With r2SCAN+rVV10, we obtain for Sr2CaYTe4 in P2/m, no. 10 a field gradient Vzz (Ca) of 0.19 ×10²¹ V/m², a field gradient's asymmetry (Ca) of 0.37, a quadrupole coupling size (Ca) of 0.187 MHz, a highest NQR line (Ca) of 0.039 MHz, a field gradient Vzz (Y) of -0.31 ×10²¹ V/m² and a field gradient's asymmetry (Y) of 0.15.